Simulation summary

When an isolated sheet of NbSn2PtS8 (P2/m) (1 layer) is calculated with vdW-DF2 (remark: doubtful), the electronic DOS in a window of about ±0.2 eV centered on the Fermi energy is 0.343 states/eV per atom. We ran LDA on MgYAu2 (P4/mmm) and found that its V/N is 19.3 Å³ per atom. We ran r2SCAN on Mn2IrRh2PtAl2 (P-4m2) and found that its magnetic moment is 1.14 μ_B/atom. We ran PBEsol on the (11-20) surface of PbMn2Cl6 (P-31m) (12.9 Å film) and found that its electron affinity is 4.26 eV. When a neutral Sn monovacancy (V_Sn) (site 1 of 5) in ordered Sn0.4375Ge0.125Si0.4375 (P2) (32-atom cell) is calculated with r2SCAN, the maximum displacement of a host atom from its unrelaxed position is 2.252 Å. When a neutral Br monovacancy (V_Br) (1-fold site) in NbOBr3 (niobium(V) oxybromide) (P-42_1m) (40-atom cell, from the pure elements) is calculated with LDA (remark: doubtful: it includes the strain energy of another functional's geometry), the E_f is 2.18 eV. When CsAu2P (Cmcm) is calculated with MACE-MPA-0+D3(BJ) (machine-learned potential), the B0 is 28 GPa. We ran vdW-DF2 on the (11-20) face of Pb3Sn2STe4 (R3m) (8.9 Å film) and found that its electron affinity is 4.10 eV. We ran MACE-MPA-0+D3(BJ) (machine-learned potential) on the (001) face of AlNbO4 (aluminium niobate) (P2/c) (9.7 Å film) and found that its surface energy per unit area is 1.44 J/m2. We ran rVV10 on an isolated sheet of ordered GaSe0.5S0.5 (Pm) (1 layer) and found that its energy of cleavage is 0.31 J/m2. We ran HSE06 on Zr substituting for V in ZnV2O4 (I41/amd) (1 in 8) and found that its electronic DOS in a window of about ±0.4 eV centered on the Fermi energy is 0.057 states/eV per atom, its spin polarisation in the vicinity of the Fermi level is 99.42 %, its total spin magnetic moment of the cell is 3 μB and its maximum local spin moment is 1.787 μB. We ran r2SCAN+SOC on Zr substituting for Nb (site 3 of 3) in Nb3WV2C6 (Pm) (1 in 6) and found that its substitutional energy is -0.74 eV. We ran r2SCAN-L on a neutral O interstitial in Li2SrSiO4 (I-42m) (32-atom cell, from the pure elements) (remark: doubtful: it includes the strain energy of another functional's geometry) and found that its E_f is 1.47 eV. We ran r2SCAN+rVV10 on Cs2AgF5 (P4/mmm) and found that its E_form is -2.20 eV/atom. When TaNb5C3Se6 (Cm) is calculated with r2SCAN+D3(BJ), the V/N is 17.3 Å³ per atom. When mu-Nb7Fe6 is calculated with MACE-MPA-0 (machine-learned potential), the Voigt–Reuss–Hill shear modulus is 53.47 GPa, the E_Hill is 146.2 GPa, the elastic tensor component C11 is 277.6 GPa, the elastic tensor component C12 is 152.0 GPa, the elastic tensor component C13 is 141.9 GPa and the elastic tensor component C33 is 237.7 GPa.